Relaxed structures from a DFT study of these cases:
- Ti on Si's site with added H near the interface of Si4O5N2 on Si(001)
- Ti on Si's site near the interface of Si4O5N2 on Si(001)

They can include metastable forms and reference structures, such as a clean host or a free molecule. Learned potentials proposed many of the starting structures, and made any amorphous part.

A periodic cell (H6N22O54Si153Ti, charge -3, net moment 1 μB), relaxed in r2SCAN:
236
Lattice="11.5491 0 0 0 11.5491 0 -0.5436 -0.5228 28.8671" pbc="T T T"
O 10.914 7.288 0.157
O 0.417 11.327 0.242
O 3.306 11.307 0.28
Si 10.324 11.409 0.493
Si 9.299 3.825 0.561
O 5.149 6.014 0.57
Si 4.57 7.524 0.635
Si 4.946 11.245 0.621
Si 2.207 3.554 0.658
Si 5.202 3.272 0.829
Si 9.472 7.445 1.013
Si 2.276 7.58 1.008
Si 1.853 11.339 1.092
Si 9.562 1.77 1.788
O 5.571 8.074 1.792
Si 5.474 5.226 2.024
Si 1.792 5.516 2.009
Si 9.555 9.582 1.953
Si 5.486 1.439 2.118
Si 1.838 1.813 2.206
Si 9.377 5.499 2.214
Si 5.542 9.657 2.272
Si 1.824 9.419 2.367
Si 7.582 1.712 3.228
Si 11.357 1.84 3.383
Si 7.386 5.599 3.399
Si 11.403 5.556 3.408
Si 7.619 9.642 3.378
Si 3.65 5.553 3.488
Si 11.343 9.448 3.505
Si 3.695 1.714 3.609
Si 3.697 9.555 3.726
Si 7.472 3.635 4.706
Si 7.498 7.599 4.701
Si 7.583 -0.069 4.801
Si 11.377 3.69 4.826
Si 11.35 7.489 4.808
Si 11.365 11.44 4.777
Si 3.69 3.676 4.897
Si 3.692 7.503 4.87
Si 3.646 11.439 5.04
Si 9.403 3.688 6.105
Si 9.402 7.522 6.131
Si 1.737 3.676 6.218
Si 5.633 3.672 6.203
Si 1.729 7.528 6.184
Si 5.637 7.548 6.18
Si 1.671 11.424 6.248
Si 5.66 11.422 6.215
Si 9.473 11.435 6.18
Si 9.446 1.806 7.531
Si 5.631 5.615 7.542
Si 9.409 5.594 7.492
Si 1.705 9.465 7.532
Si 5.611 9.477 7.543
Si 9.433 9.472 7.493
Si 1.72 1.78 7.601
Si 5.618 1.769 7.582
Si 1.734 5.615 7.565
Si 3.674 1.752 8.919
Si 7.543 1.776 8.916
Si 11.343 1.786 8.929
Si 3.685 5.634 8.914
Si 7.538 5.614 8.913
Si 11.324 5.601 8.884
Si 3.644 9.488 8.872
Si 7.534 9.486 8.901
Si 11.342 9.476 8.89
Si 11.332 7.546 10.219
Si 7.529 7.554 10.245
Si 3.652 -0.17 10.281
Si 7.523 -0.14 10.286
Si 11.348 -0.147 10.277
Si -0.176 3.692 10.29
Si 3.677 3.679 10.266
Si 7.509 3.688 10.272
Si 3.646 7.588 10.259
Si 1.723 -0.167 11.644
Si 5.584 -0.142 11.628
Si 9.431 3.639 11.612
Si 5.588 3.71 11.644
Si 1.684 7.541 11.591
Si 9.446 7.596 11.616
Si 5.601 7.669 11.578
Si 9.444 -0.175 11.67
Si 1.767 3.661 11.651
Si 9.467 5.608 12.847
Si 5.514 5.731 12.865
Si 9.438 1.741 13.04
Si 5.551 1.765 13.008
Si 1.751 5.608 12.965
Si 1.728 9.441 12.953
Si 5.651 9.542 13.033
Si 1.747 1.74 13.055
Si 9.433 9.475 13.089
Si 7.5 5.765 14.059
Si -0.22 5.427 14.254
Si -0.191 1.679 14.431
Si 7.477 1.711 14.369
Si 3.671 5.795 14.354
Si -0.149 9.394 14.36
Si 3.671 1.87 14.45
Ti 3.667 9.431 14.543
Si 7.536 9.613 14.496
Si 7.329 3.833 15.296
Si -0.114 7.353 15.535
Si 7.496 7.543 15.604
Si 3.59 3.873 15.723
Si -0.166 -0.276 15.8
Si -0.27 3.579 15.83
Si 3.757 0.021 15.875
Si 7.613 -0.025 16.048
Si 3.712 7.47 16.093
Si 9.071 3.845 16.756
Si 5.629 4.41 16.805
Si 9.478 7.079 16.756
Si 1.742 0.243 17.029
Si 5.776 6.739 16.987
Si 1.655 6.813 16.989
H 1.502 1.72 17.107
Si 1.669 4.348 17.076
Si 5.574 0.005 17.325
N 9.297 5.419 17.418
Si 9.689 -0.05 17.454
O 8.326 2.774 17.84
O 5.381 10.145 18.238
O 1.306 7.795 18.289
O 6.037 3.94 18.376
N 9.763 7.629 18.415
O 10.254 1.101 18.538
N 5.7 1.338 18.515
O 6.307 6.926 18.545
O 9.474 10.24 18.477
O 1.988 3.683 18.569
Si 6.921 2.608 18.654
Si 9.713 6.004 18.94
Si 1.849 -0.05 19.353
Si 9.39 8.933 19.414
O 11.143 5.449 19.477
O 3.409 8.669 19.562
Si 4.43 9.942 19.55
N 3.562 -0.103 19.657
Si 1.801 8.368 19.7
Si 4.556 1.312 19.825
Si 7.159 7.047 19.902
Si 10.872 1.313 20.035
N 1.048 1.483 19.994
Si 1.928 3.028 20.046
N 7.807 8.658 20.028
N 8.508 5.913 20.138
N 1.19 9.989 20.066
O 7.414 2.349 20.176
N 3.491 2.522 20.603
O 1.373 7.102 20.733
O 7.553 -0.304 20.832
Si 0.46 5.701 20.828
O 10.373 9.019 20.767
O 5.407 9.687 20.824
O 10.6 -0.008 20.928
O 10.147 2.494 20.897
O 1.337 4.294 20.994
H 6.182 6.827 20.971
Si 7.012 9.736 21.07
Si -0.103 10.191 21.176
Si 7.048 1.184 21.265
N 5.37 1.152 21.397
Si 9.03 5.631 21.735
N 10.759 5.854 22.043
H 2.894 0.524 22.117
Si 3.874 1.611 22.094
O 8.635 4.146 22.247
Si 9.26 2.659 22.264
O 8.012 1.634 22.491
O 8.119 6.678 22.578
O 7.316 9.26 22.61
O 0.534 10.366 22.677
Si 7.238 7.804 23.316
O 5.65 7.407 23.366
O 10.198 2.44 23.557
O 3.934 2.057 23.667
H 1.283 4.745 23.724
Si 10.966 6.152 23.723
O 10.802 7.739 24.068
Si 1.012 10.883 24.161
H 7.087 4.377 24.329
N 0.87 5.457 24.312
O 3.232 8.075 24.327
O 2.52 -0.078 24.378
O 9.661 5.526 24.476
O 0.066 0.549 24.639
Si 4.715 7.501 24.684
Si 3.582 1.035 24.924
Si 10.497 1.668 24.94
N 7.84 7.743 24.92
N 0.883 9.474 25.121
N 7.116 4.948 25.162
Si 8.39 6.082 25.321
Si 10.909 8.749 25.338
O 4.92 0.264 25.412
O 4.607 6.017 25.368
O 9.795 9.914 25.416
Si 2.204 8.494 25.535
O 9.215 0.919 25.589
N 5.382 8.615 25.809
O 11.011 2.786 25.973
Si 1.356 5.542 25.967
Si 7.062 8.826 26.03
N 7.278 10.548 26.01
O 3.03 1.939 26.144
Si 5.74 5.134 26.165
O 1.82 7.072 26.212
Si 8.905 11.012 26.236
O 2.487 4.462 26.382
Si 5.936 -0.089 26.65
O 2.968 9.385 26.63
O 10.884 7.91 26.713
N 5.103 3.662 26.781
N 8.873 6.155 26.944
Si 3.409 3.28 27.02
N 0.008 5.254 27.002
Si 4.457 9.096 27.165
O 6.497 1.292 27.282
Si -0.386 3.612 27.35
O 6.302 6.033 27.404
Si 10.462 6.507 27.427
O 7.453 8.378 27.546
O 9.235 11.001 27.82
Si 6.082 2.742 27.929
N 5.106 10.528 27.868
Si 7.631 6.793 27.956
O 0.748 2.837 28.181
O 4.361 7.863 28.183
O 9.894 3.584 28.308
O 7.448 3.441 28.435
H 1.212 7.313 28.521
N 3.201 2.983 28.721

A periodic cell (H6N22O54Si153Ti, charge -3, net moment 1 μB), relaxed in r2SCAN:
236
Lattice="11.5491 0 0 0 11.5491 0 -0.5436 -0.5228 28.8671" pbc="T T T"
O 10.91 7.293 0.157
O 0.41 11.336 0.263
O 3.301 11.314 0.298
Si 10.316 11.415 0.505
Si 9.297 3.831 0.566
O 5.141 6.022 0.582
Si 4.566 7.534 0.646
Si 4.942 11.251 0.63
Si 2.2 3.559 0.658
Si 5.192 3.279 0.831
Si 9.47 7.45 1.015
Si 2.271 7.591 1.019
Si 1.848 11.348 1.11
Si 9.559 1.78 1.803
O 5.567 8.081 1.806
Si 5.468 5.232 2.032
Si 1.791 5.524 2.017
Si 9.552 9.586 1.966
Si 5.483 1.45 2.129
Si 1.835 1.825 2.22
Si 9.377 5.506 2.22
Si 5.54 9.665 2.284
Si 1.82 9.428 2.384
Si 7.579 1.724 3.247
Si 11.353 1.853 3.401
Si 7.385 5.606 3.407
Si 11.403 5.564 3.419
Si 7.617 9.65 3.394
Si 3.647 5.561 3.5
Si 11.339 9.456 3.523
Si 3.694 1.725 3.624
Si 3.695 9.564 3.74
Si 7.476 3.651 4.73
Si 7.495 7.603 4.713
Si 7.581 -0.059 4.819
Si 11.379 3.704 4.847
Si 11.35 7.496 4.824
Si 11.363 11.451 4.794
Si 3.691 3.688 4.913
Si 3.693 7.511 4.883
Si 3.645 11.449 5.053
Si 9.408 3.717 6.135
Si 9.399 7.528 6.146
Si 9.472 -0.099 6.2
Si 1.74 3.687 6.24
Si 5.63 3.682 6.225
Si 1.731 7.535 6.2
Si 5.638 7.556 6.195
Si 5.657 11.431 6.232
Si 1.672 -0.114 6.264
Si 9.448 1.828 7.547
Si 9.415 5.621 7.54
Si 1.712 9.475 7.548
Si 9.434 9.477 7.504
Si 1.727 1.786 7.622
Si 5.612 1.775 7.605
Si 1.739 5.628 7.59
Si 5.633 5.628 7.568
Si 5.607 9.486 7.559
Si 7.54 1.803 8.929
Si 11.348 1.82 8.943
Si 3.687 5.645 8.942
Si 11.343 5.632 8.934
Si 3.645 9.488 8.899
Si 7.535 9.485 8.911
Si 11.345 9.477 8.897
Si 3.674 1.753 8.957
Si 7.53 5.638 8.956
Si 3.657 -0.183 10.309
Si 7.572 -0.128 10.274
Si 11.318 -0.131 10.258
Si -0.163 3.709 10.326
Si 3.678 3.687 10.287
Si 7.506 3.7 10.305
Si -0.184 7.584 10.277
Si 3.653 7.598 10.292
Si 7.516 7.583 10.295
Si 1.638 -0.174 11.647
Si 5.67 -0.167 11.618
Si 9.434 3.649 11.636
Si 9.453 7.609 11.636
Si 5.585 7.715 11.638
Si 9.453 -0.166 11.702
Si 1.786 3.675 11.689
Si 5.575 3.719 11.674
Si 1.721 7.601 11.664
Si 9.47 5.62 12.864
Si 5.495 5.75 12.892
Si 5.578 1.771 13.045
Si 1.776 5.635 12.998
Si 1.734 1.755 13.097
Si 9.448 1.754 13.066
Si 1.858 9.466 13.106
Si 9.439 9.478 13.107
Si 5.528 9.539 13.171
Ti 3.67 11.22 13.197
Si 7.497 5.782 14.062
Si -0.213 5.442 14.263
Si 7.491 1.71 14.399
Si 3.677 5.877 14.411
Si -0.125 9.4 14.375
Si -0.189 1.683 14.468
Si 7.517 9.604 14.501
Si 3.708 1.854 14.576
Si 7.317 3.848 15.291
Si -0.094 7.359 15.553
Si 7.49 7.542 15.629
Si 3.588 3.916 15.729
Si 3.771 11.256 15.741
Si -0.162 -0.277 15.819
Si -0.267 3.598 15.843
Si 3.724 7.755 15.943
Si 7.615 -0.044 16.055
Si 9.063 3.851 16.742
Si 5.618 4.451 16.801
Si 9.486 7.081 16.76
Si 1.762 6.873 16.932
Si 1.812 0.149 16.976
H 1.721 1.648 17.041
Si 5.688 6.798 16.965
Si 1.677 4.393 17.076
Si 5.547 -0.055 17.277
N 9.286 5.42 17.415
Si 9.682 -0.06 17.459
O 8.303 2.759 17.795
O 1.342 7.791 18.266
O 5.392 10.124 18.256
N 5.648 1.329 18.439
O 6.03 3.943 18.359
N 9.769 7.623 18.421
O 10.23 1.101 18.537
O 6.272 6.941 18.526
O 9.47 10.232 18.482
Si 6.891 2.589 18.599
O 1.982 3.696 18.558
Si 9.7 5.998 18.938
Si 1.843 -0.07 19.317
Si 9.382 8.924 19.419
O 11.124 5.426 19.476
N 3.552 -0.118 19.641
O 3.41 8.656 19.591
Si 4.427 9.929 19.559
Si 1.801 8.356 19.687
Si 4.539 1.302 19.784
N 1.042 1.473 19.95
Si 7.132 7.042 19.879
Si 10.868 1.308 20.023
Si 1.918 3.021 20.023
N 7.796 8.646 20.023
N 1.178 9.978 20.047
O 7.399 2.31 20.113
N 8.488 5.911 20.129
N 3.48 2.511 20.578
O 1.355 7.091 20.717
O 7.555 -0.319 20.82
Si 0.448 5.689 20.818
O 10.36 9.019 20.776
O 5.401 9.684 20.84
O 10.604 -0.007 20.925
O 10.147 2.491 20.891
O 1.324 4.279 20.986
H 6.167 6.818 20.959
Si 7.007 9.726 21.066
Si 7.041 1.172 21.227
Si -0.104 10.186 21.167
N 5.364 1.143 21.354
Si 9.015 5.63 21.724
N 10.747 5.851 22.037
H 2.892 0.511 22.101
Si 3.873 1.597 22.064
Si 9.25 2.656 22.25
O 8.625 4.143 22.236
O 7.995 1.637 22.455
O 8.108 6.668 22.584
O 7.319 9.256 22.608
O 0.538 10.361 22.669
Si 7.234 7.803 23.314
O 5.644 7.412 23.371
O 3.943 2.042 23.642
O 10.173 2.433 23.555
H 1.294 4.771 23.713
Si 10.955 6.154 23.716
O 10.789 7.742 24.064
Si 1.008 10.882 24.151
H 7.077 4.384 24.331
N 0.86 5.463 24.311
O 3.227 8.079 24.333
O 2.515 -0.077 24.374
O 9.656 5.527 24.482
O 0.058 0.548 24.628
Si 4.71 7.507 24.688
Si 3.582 1.037 24.908
Si 10.49 1.666 24.935
N 7.833 7.746 24.923
N 0.877 9.476 25.119
N 7.111 4.95 25.168
Si 8.385 6.085 25.322
Si 10.902 8.75 25.335
O 4.916 0.267 25.415
O 4.602 6.023 25.375
O 9.789 9.914 25.427
Si 2.196 8.497 25.539
O 9.212 0.919 25.599
N 5.376 8.621 25.816
O 11.008 2.784 25.968
Si 1.348 5.546 25.965
Si 7.057 8.83 26.033
N 7.273 10.552 26.02
O 3.031 1.95 26.126
Si 5.735 5.139 26.17
O 1.815 7.074 26.218
Si 8.902 11.014 26.245
O 2.48 4.467 26.384
O 2.959 9.386 26.639
Si 5.929 -0.084 26.654
O 10.881 7.908 26.71
N 5.098 3.668 26.787
N 8.866 6.158 26.947
Si 3.403 3.283 27.014
N 0.001 5.254 27.002
Si 4.45 9.102 27.171
O 6.489 1.297 27.29
Si -0.394 3.611 27.346
O 6.296 6.034 27.413
Si 10.456 6.509 27.426
O 7.449 8.381 27.55
O 9.23 11.004 27.832
Si 6.076 2.748 27.934
N 5.097 10.536 27.876
Si 7.626 6.797 27.959
O 0.736 2.838 28.186
O 4.359 7.874 28.196
O 9.884 3.581 28.303
O 7.438 3.445 28.452
H 1.207 7.322 28.532
N 3.193 2.983 28.719

A periodic cell (H6N22O54Si153Ti, charge -2), relaxed in r2SCAN:
236
Lattice="11.5491 0 0 0 11.5491 0 -0.5436 -0.5228 28.8671" pbc="T T T"
O 10.915 7.298 0.157
O 3.305 11.322 0.309
O 0.403 11.351 0.287
Si 10.307 11.418 0.502
Si 9.304 3.839 0.561
O 5.144 6.028 0.582
Si 4.573 7.542 0.646
Si 4.947 11.255 0.624
Si 2.199 3.563 0.651
Si 5.196 3.285 0.826
Si 9.472 7.453 1.006
Si 2.275 7.599 1.014
Si 1.851 11.355 1.115
Si 9.564 1.789 1.808
O 5.569 8.082 1.816
Si 5.473 5.241 2.031
Si 1.796 5.534 2.015
Si 9.555 9.586 1.964
Si 5.486 1.459 2.131
Si 1.843 1.83 2.226
Si 9.384 5.514 2.218
Si 5.541 9.669 2.283
Si 1.821 9.432 2.382
Si 7.584 1.728 3.258
Si 11.36 1.863 3.406
Si 7.393 5.61 3.406
Si 11.408 5.568 3.421
Si 7.618 9.66 3.394
Si 3.653 5.567 3.502
Si 11.341 9.463 3.519
Si 3.699 1.731 3.63
Si 3.697 9.571 3.738
Si 7.489 3.658 4.73
Si 7.501 7.611 4.703
Si 7.585 -0.055 4.823
Si 11.385 3.712 4.849
Si 11.357 7.504 4.816
Si 11.367 11.458 4.79
Si 3.7 3.697 4.914
Si 3.704 7.518 4.876
Si 3.648 11.454 5.052
Si 9.418 3.725 6.14
Si 9.407 7.54 6.138
Si 5.66 -0.112 6.23
Si 9.479 -0.089 6.2
Si 1.746 3.697 6.236
Si 5.64 3.686 6.222
Si 1.738 7.542 6.188
Si 5.649 7.561 6.187
Si 1.674 -0.105 6.26
Si 9.416 5.635 7.539
Si 1.718 9.482 7.541
Si 9.448 9.489 7.509
Si 1.725 1.797 7.615
Si 5.617 1.779 7.605
Si 9.454 1.836 7.552
Si 1.745 5.64 7.585
Si 5.646 5.635 7.564
Si 5.619 9.49 7.555
Si 3.671 1.768 8.942
Si 7.543 1.811 8.932
Si 11.355 1.829 8.947
Si 11.348 5.648 8.93
Si 3.695 5.655 8.934
Si 3.656 9.492 8.884
Si 7.545 9.495 8.912
Si 11.362 9.489 8.904
Si 7.536 5.651 8.958
Si 3.683 -0.173 10.272
Si 7.605 -0.118 10.279
Si 11.349 -0.12 10.271
Si -0.171 3.724 10.318
Si 3.671 3.699 10.274
Si 7.507 3.712 10.302
Si -0.175 7.596 10.28
Si 3.659 7.607 10.283
Si 7.521 7.595 10.297
Si 5.669 -0.153 11.565
Si 9.431 3.659 11.635
Si 9.461 7.616 11.634
Si 5.587 7.748 11.639
Si 1.679 -0.173 11.669
Si 9.481 -0.161 11.713
Si 1.775 3.693 11.674
Si 5.568 3.736 11.66
Si 1.733 7.611 11.666
Si 9.47 5.629 12.863
Si 5.496 5.772 12.883
Si 5.554 1.776 13.022
Si 1.776 5.643 12.998
Si 1.72 1.795 13.107
Si 9.441 1.764 13.068
Si 1.879 9.463 13.123
Si 9.458 9.479 13.108
Si 5.535 9.593 13.179
Ti 3.699 11.27 13.19
Si 7.496 5.79 14.055
Si -0.214 5.448 14.262
Si 7.47 1.708 14.389
Si 3.68 5.887 14.405
Si -0.109 9.403 14.388
Si -0.199 1.691 14.478
Si 3.663 1.882 14.549
Si 7.529 9.603 14.504
Si 7.312 3.852 15.277
Si -0.1 7.359 15.561
Si 7.488 7.542 15.63
Si 3.603 3.926 15.74
Si 3.756 11.174 15.697
Si -0.17 -0.27 15.825
Si -0.275 3.605 15.842
Si 3.715 7.756 15.968
Si 7.609 -0.048 16.053
Si 9.055 3.849 16.739
Si 5.629 4.455 16.806
Si 9.478 7.076 16.768
Si 1.749 6.865 16.942
Si 1.814 0.121 16.974
H 1.79 1.624 17.026
Si 5.691 6.803 16.974
Si 1.675 4.381 17.077
Si 5.537 -0.093 17.273
N 9.273 5.415 17.417
Si 9.673 -0.063 17.466
O 8.291 2.74 17.768
O 1.333 7.778 18.273
O 5.384 10.096 18.257
N 5.629 1.312 18.413
O 6.032 3.929 18.354
N 9.764 7.617 18.424
O 10.219 1.098 18.537
O 6.268 6.937 18.532
O 9.461 10.223 18.479
Si 6.883 2.566 18.581
O 1.974 3.683 18.552
Si 9.693 5.99 18.943
Si 1.838 -0.084 19.319
Si 9.376 8.918 19.424
O 11.119 5.419 19.473
N 3.547 -0.133 19.634
O 3.403 8.641 19.595
Si 4.42 9.913 19.567
Si 1.793 8.344 19.696
Si 4.531 1.29 19.774
N 1.037 1.46 19.942
Si 7.128 7.034 19.887
Si 10.862 1.302 20.024
Si 1.912 3.009 20.021
N 7.791 8.637 20.027
N 1.171 9.968 20.047
O 7.399 2.283 20.09
N 8.482 5.902 20.133
N 3.475 2.499 20.569
O 1.349 7.08 20.721
O 7.552 -0.332 20.815
Si 0.442 5.677 20.819
O 10.355 9.013 20.778
O 5.396 9.675 20.845
O 10.596 -0.015 20.924
O 10.145 2.487 20.889
O 1.318 4.267 20.981
H 6.159 6.809 20.964
Si 7.003 9.717 21.07
Si 7.041 1.16 21.218
Si -0.11 10.181 21.169
N 5.362 1.136 21.339
Si 9.011 5.623 21.728
N 10.743 5.843 22.038
H 2.895 0.501 22.097
Si 3.874 1.591 22.057
Si 9.246 2.651 22.248
O 8.618 4.136 22.236
O 7.99 1.632 22.445
O 8.106 6.663 22.587
O 7.318 9.253 22.612
O 0.537 10.36 22.668
Si 7.233 7.799 23.317
O 5.644 7.41 23.374
O 3.945 2.039 23.634
O 10.168 2.43 23.554
H 1.299 4.774 23.713
Si 10.955 6.152 23.715
O 10.789 7.741 24.062
Si 1.009 10.883 24.15
H 7.076 4.384 24.336
N 0.861 5.463 24.311
O 3.227 8.084 24.336
O 2.516 -0.076 24.375
O 9.658 5.526 24.485
O 0.058 0.547 24.626
Si 4.709 7.509 24.689
Si 3.584 1.039 24.904
Si 10.491 1.666 24.932
N 7.834 7.745 24.925
N 0.877 9.477 25.12
N 7.111 4.95 25.172
Si 8.386 6.085 25.323
Si 10.903 8.75 25.332
O 4.919 0.273 25.414
O 4.601 6.028 25.381
O 9.789 9.914 25.427
Si 2.196 8.5 25.54
O 9.216 0.923 25.605
N 5.377 8.624 25.816
O 11.015 2.785 25.964
Si 1.35 5.549 25.963
Si 7.059 8.832 26.032
N 7.274 10.555 26.02
O 3.036 1.952 26.125
Si 5.736 5.145 26.171
O 1.816 7.076 26.221
Si 8.903 11.016 26.242
O 2.479 4.469 26.388
Si 5.933 -0.078 26.65
O 2.958 9.387 26.645
O 10.881 7.91 26.709
N 5.099 3.672 26.79
N 8.867 6.157 26.949
Si 3.405 3.286 27.01
N 0.004 5.256 27.004
Si 4.452 9.108 27.168
O 6.493 1.301 27.294
Si -0.392 3.613 27.338
O 6.295 6.036 27.419
Si 10.458 6.511 27.423
O 7.45 8.385 27.551
O 9.229 11.006 27.832
Si 6.079 2.753 27.93
N 5.099 10.543 27.875
Si 7.626 6.801 27.954
O 0.728 2.835 28.192
O 4.369 7.887 28.205
O 9.884 3.582 28.297
O 7.434 3.45 28.469
H 1.212 7.325 28.526
N 3.192 2.988 28.722

A periodic cell (H6N22O54Si153Ti, charge -2), relaxed in r2SCAN:
236
Lattice="11.5491 0 0 0 11.5491 0 -0.5436 -0.5228 28.8671" pbc="T T T"
O 10.917 7.299 0.159
O 0.409 11.343 0.259
O 3.308 11.319 0.289
Si 10.315 11.419 0.488
Si 2.204 3.562 0.649
Si 9.303 3.842 0.562
O 5.146 6.024 0.57
Si 4.57 7.535 0.634
Si 4.948 11.254 0.617
Si 5.205 3.283 0.823
Si 9.472 7.454 1.006
Si 2.275 7.59 1.003
Si 1.853 11.35 1.095
Si 9.562 1.784 1.792
O 5.568 8.079 1.799
Si 5.473 5.24 2.022
Si 1.792 5.527 2.005
Si 9.554 9.589 1.95
Si 5.485 1.453 2.119
Si 1.84 1.823 2.209
Si 9.375 5.515 2.216
Si 5.538 9.664 2.271
Si 1.821 9.427 2.362
Si 7.583 1.721 3.238
Si 11.358 1.853 3.388
Si 7.384 5.609 3.399
Si 11.403 5.563 3.409
Si 7.617 9.655 3.376
Si 3.648 5.56 3.489
Si 11.342 9.458 3.5
Si 3.696 1.724 3.615
Si 3.692 9.565 3.722
Si 7.476 3.647 4.705
Si 7.495 7.611 4.692
Si 7.58 -0.061 4.801
Si 11.376 3.702 4.828
Si 11.352 7.5 4.798
Si 11.363 11.45 4.771
Si 3.691 3.686 4.899
Si 3.692 7.512 4.862
Si 3.641 11.447 5.037
Si 9.402 3.701 6.104
Si 9.403 7.532 6.117
Si 1.666 -0.113 6.243
Si 9.473 -0.098 6.175
Si 1.736 3.686 6.214
Si 5.636 3.68 6.198
Si 1.729 7.535 6.175
Si 5.636 7.558 6.171
Si 5.655 11.434 6.21
Si 9.441 1.818 7.531
Si 5.635 5.625 7.536
Si 9.407 5.611 7.49
Si 1.702 9.475 7.525
Si 5.611 9.486 7.537
Si 9.434 9.483 7.485
Si 1.714 1.79 7.598
Si 5.616 1.779 7.581
Si 1.732 5.627 7.561
Si 3.669 1.765 8.912
Si 7.539 1.786 8.918
Si 11.339 1.799 8.928
Si 3.685 5.639 8.903
Si 7.537 5.627 8.913
Si 11.325 5.616 8.888
Si 3.644 9.5 8.859
Si 7.536 9.497 8.891
Si 11.341 9.49 8.884
Si 3.65 7.593 10.234
Si 7.53 7.57 10.24
Si 11.333 7.564 10.218
Si 3.648 -0.157 10.267
Si 7.525 -0.134 10.276
Si 11.34 -0.137 10.269
Si -0.181 3.703 10.287
Si 3.675 3.689 10.259
Si 7.507 3.7 10.268
Si 1.72 -0.151 11.633
Si 5.577 -0.123 11.616
Si 1.763 3.671 11.64
Si 5.585 3.721 11.636
Si 9.426 3.652 11.609
Si 1.7 7.542 11.577
Si 9.446 7.61 11.615
Si 5.596 7.677 11.567
Si 9.438 -0.16 11.668
Si 9.465 5.62 12.843
Si 5.517 5.74 12.859
Si 1.705 9.453 12.947
Si 5.549 1.778 13.005
Si 9.432 1.757 13.04
Si 1.745 5.617 12.96
Si 5.649 9.56 13.029
Si 1.738 1.753 13.051
Si 9.423 9.493 13.088
Si 7.5 5.779 14.056
Si -0.225 5.444 14.252
Si 3.67 5.788 14.339
Si -0.196 1.698 14.431
Si 7.471 1.724 14.369
Si 3.667 1.863 14.435
Si -0.157 9.413 14.381
Ti 3.66 9.429 14.525
Si 7.524 9.624 14.515
Si 7.326 3.848 15.293
Si -0.118 7.366 15.539
Si 7.497 7.55 15.607
Si 3.59 3.868 15.727
Si -0.172 -0.249 15.806
Si -0.275 3.597 15.831
Si 3.756 0.011 15.872
Si 7.611 -0.01 16.052
Si 3.71 7.462 16.072
Si 9.066 3.859 16.758
Si 5.627 4.421 16.805
Si 9.476 7.092 16.768
Si 1.738 0.242 17.04
Si 1.649 6.838 16.995
Si 5.78 6.753 16.993
H 1.548 1.727 17.099
Si 1.671 4.358 17.078
Si 5.578 0.005 17.334
N 9.293 5.431 17.421
Si 9.685 -0.034 17.466
O 8.317 2.78 17.829
O 5.373 10.146 18.239
O 1.304 7.823 18.288
O 6.034 3.949 18.371
N 9.76 7.64 18.421
O 10.25 1.117 18.542
N 5.688 1.348 18.505
O 6.302 6.935 18.55
O 9.472 10.249 18.476
O 1.984 3.697 18.568
Si 6.915 2.616 18.65
Si 9.709 6.014 18.947
Si 1.845 -0.038 19.367
Si 9.385 8.945 19.422
O 11.143 5.461 19.475
O 3.405 8.68 19.564
Si 4.426 9.951 19.56
N 3.56 -0.092 19.656
Si 1.797 8.383 19.709
Si 4.551 1.324 19.827
Si 7.155 7.057 19.91
Si 10.868 1.329 20.041
N 1.045 1.496 19.994
Si 1.926 3.041 20.048
N 7.802 8.669 20.03
N 8.504 5.922 20.142
N 1.186 10.003 20.075
O 7.41 2.354 20.168
N 3.489 2.535 20.601
O 1.369 7.113 20.73
O 7.55 -0.294 20.829
Si 0.457 5.712 20.83
O 10.369 9.033 20.772
O 5.404 9.699 20.83
O 10.594 0.006 20.929
O 10.143 2.511 20.897
O 1.335 4.306 20.994
H 6.176 6.836 20.976
Si 7.01 9.748 21.076
Si -0.109 10.206 21.186
Si 7.047 1.194 21.265
N 5.368 1.165 21.394
Si 9.027 5.642 21.74
N 10.757 5.865 22.043
H 2.893 0.539 22.117
Si 3.874 1.626 22.097
Si 9.258 2.672 22.267
O 8.63 4.158 22.251
O 8.009 1.646 22.488
O 8.118 6.693 22.578
O 7.316 9.273 22.614
O 0.527 10.385 22.684
Si 7.238 7.817 23.32
O 5.65 7.42 23.367
O 10.2 2.448 23.555
O 3.935 2.071 23.669
H 1.289 4.76 23.725
Si 10.967 6.163 23.725
O 10.803 7.75 24.069
Si 1.01 10.899 24.168
H 7.087 4.387 24.331
N 0.871 5.468 24.314
O 3.232 8.088 24.329
O 2.52 -0.065 24.379
O 9.661 5.537 24.477
O 0.069 0.565 24.652
Si 4.714 7.513 24.684
Si 3.582 1.048 24.925
Si 10.494 1.681 24.941
N 7.841 7.754 24.923
N 0.883 9.488 25.125
N 7.117 4.958 25.165
Si 8.391 6.092 25.322
Si 10.909 8.761 25.338
O 4.92 0.279 25.416
O 4.606 6.029 25.369
O 9.795 9.926 25.416
Si 2.203 8.508 25.537
O 9.21 0.932 25.588
N 5.382 8.626 25.811
O 10.996 2.804 25.974
Si 1.358 5.556 25.968
Si 7.062 8.838 26.032
N 7.277 10.559 26.011
O 3.03 1.952 26.147
Si 5.739 5.146 26.165
O 1.821 7.085 26.216
Si 8.904 11.025 26.231
O 2.488 4.477 26.389
Si 5.937 -0.076 26.649
O 2.968 9.398 26.634
O 10.882 7.923 26.715
N 5.104 3.674 26.784
N 8.873 6.165 26.946
Si 3.409 3.293 27.019
N 0.011 5.268 27.005
Si 4.457 9.108 27.164
O 6.499 1.303 27.288
Si -0.387 3.627 27.349
O 6.3 6.042 27.408
Si 10.463 6.52 27.426
O 7.453 8.39 27.549
O 9.233 11.016 27.819
Si 6.086 2.755 27.925
N 5.108 10.54 27.87
Si 7.63 6.804 27.953
O 0.743 2.841 28.178
O 4.363 7.88 28.19
O 9.902 3.605 28.322
O 7.448 3.451 28.447
H 1.212 7.32 28.516
N 3.201 2.993 28.725
